First-principles data

rhombohedral Al2VO7B2 (space group No. 155) by r2SCAN+U shifted to the HSE06 gap => lowest photon energy with direct absorption coefficient α_dir ≥ 1 μm⁻¹ 5.17 eV, calculated offset of the absorption onset above the band gap 1.53 eV, lowest photon energy with direct absorption coefficient α_dir ≥ 10 μm⁻¹ 6.90 eV, absorption coefficient at 589 nm from direct transitions 0.00 per μm, limiting efficiency of a 0.5-micrometre-thick solar cell based on the direct absorption spectrum 0.0 %
NiIr2Sn4 (space group R-3m) by r2SCAN => real dielectric function ε1(633 nm) -0.25, imaginary relative permittivity (2nk) at 633 nm 16
rhombohedral RuSiP3O11 (space group No. 167) by r2SCAN => ab-plane effective electron mass 46 mₑ
orthorhombic Ca2NaCl5 (space group No. 63) by r2SCAN+rVV10 => average Bader volume per Na atom 9.6 Å³, average Bader volume per Ca atom 13.3 Å³, average Bader volume per Cl atom 35.6 Å³
monoclinic BiLa4AsSe2 (space group No. 10) by r2SCAN+rVV10 => lanthanum 5d occupation number per atom 2.0, lanthanum 4f occupation number per atom 0.2, occupied La 4f band centre relative to EF -2.11 eV, bismuth 6s occupation number per atom 1.5, occupied Bi 6s band centre relative to EF -10.84 eV, bismuth 6p occupation number per atom 3.6
rhombohedral Ta4ScC5 (space group No. 166) by r2SCAN => volume per atom 11.3 Å3/atom
Zr4SiC2Sb (space group P-6m2) by r2SCAN (remark: metallic, and in good metals electrons carry most of the heat) => Pugh ratio (K/G) 2.03, P-wave velocity VP 6.15 km s⁻¹, transverse acoustic velocity 3.36 km s⁻¹, Debye-averaged speed of sound 3.74 km s⁻¹, Debye characteristic temperature 433 K, theoretical minimum κL 1.1 W/(m·K)
cubic InPtY4 (space group No. 216) by r2SCAN => stiffness coefficient c11 104 GPa, stiffness coefficient c12 47.5 GPa, stiffness coefficient c44 29.2 GPa
tavorite LiVPO4F by r2SCAN+U => vanadium 3d occupation number per atom 3.0, occupied V 3d band center relative to the valence band maximum -2.44 eV, phosphorus 3p occupation number per atom 1.0, occupied P 3p band center relative to the valence band maximum -6.79 eV, oxygen 2p occupation number per atom 5.1, occupied O 2p band center relative to the valence band maximum -4.50 eV
cubic Np3Te4 (space group No. 220) by r2SCAN+rVV10 => electric field gradient Vzz at Te 2.65 ×10²¹ V/m², Te quadrupolar asymmetry parameter ηQ 0.00
Pd3Au2In2 (space group R-3m) by r2SCAN (remark: metallic, and in good metals electrons carry most of the heat) => Pugh ratio (K/G) 5.33, P-wave velocity VP 3.33 km s⁻¹, transverse acoustic velocity 1.29 km s⁻¹, Debye-averaged speed of sound 1.46 km s⁻¹, Debye characteristic temperature 168 K, theoretical minimum κL 0.49 W/(m·K)
monoclinic Au2Rb4ICl (space group No. 10) by HSE06 => calculated band gap Eg 3.28 eV
orthorhombic BaZn2B2O6 (space group No. 19) by r2SCAN shifted to the HSE06 gap => lowest photon energy with direct absorption coefficient α_dir ≥ 1 μm⁻¹ 5.65 eV, calculated offset of the absorption onset above the band gap 0.44 eV, lowest photon energy with direct absorption coefficient α_dir ≥ 10 μm⁻¹ 6.73 eV, absorption coefficient at 589 nm from direct transitions 0.00 per μm, limiting efficiency of a 0.5-micrometre-thick solar cell based on the direct absorption spectrum 0.0 %
monoclinic USr2Li3S6 (space group No. 12) by r2SCAN shifted to the HSE06 gap => refractive index extrapolated to infinite wavelength 2.16, ion-clamped dielectric constant 4.66, index of refraction n for 589 nm light 2.26, zero-frequency electronic birefringence Δn(0) 0.022, optical birefringence at 589 nm 0.019, Abbe no. 15
monoclinic Zn11AuBa (space group No. 12) by r2SCAN => E_form -0.15 eV atom⁻¹
orthorhombic InTi6Ge (space group No. 38) by r2SCAN => slope of ln(magnetic moment) vs. ln(volume) 3.65, bulk modulus (K) 113 GPa
BaMgTe2O7 (space group Ama2) by r2SCAN => stiffness coefficient c11 233 GPa, stiffness coefficient c12 53.1 GPa, stiffness coefficient c13 53.9 GPa, stiffness coefficient c22 95.2 GPa, stiffness coefficient c23 29.7 GPa, stiffness coefficient c33 241 GPa
Ti3Cu4Si2 (space group P-62m) by r2SCAN => volume-normalized absorption cross section of a small nanosphere in water (400–700 nm) 15 μm²/μm³, volume-normalized absorption cross section of a small nanosphere in water (700–1350 nm) 4.0 μm²/μm³
monoclinic C10H10ClNO (space group No. 4) by r2SCAN+rVV10 => carbon 2p occupation number per atom 2.8, occupied C 2p band center relative to the valence band maximum -5.39 eV, hydrogen 1s occupation number per atom 0.6, occupied H 1s band center relative to the valence band maximum -6.01 eV, oxygen 2p occupation number per atom 4.7, occupied O 2p band center relative to the valence band maximum -4.96 eV
D88 V5Si3 by r2SCAN => DOS at the Fermi level 0.56 per eV per atom
CoNi9Ge2 (space group P4/mmm) by r2SCAN => net magnetization 0.44 μ_B/atom
monoclinic PdCuSe (space group No. 12) by r2SCAN => mean imaginary dielectric constant ε₂ due to interband transitions at wavelengths of 800 to 2500 nm 24
rhombohedral SnP2Se3S3 (space group No. 146) by r2SCAN+rVV10 => dNN(P–S) 2.04 Å, dNN(P–Se) 2.18 Å, dNN(Sn–S) 2.62 Å
hexagonal Y5Ge3S (space group No. 193) by r2SCAN => ρλ product along the least favorable axis 53.2 ×10⁻¹⁶ Ω m², spin polarisation of the current 52 %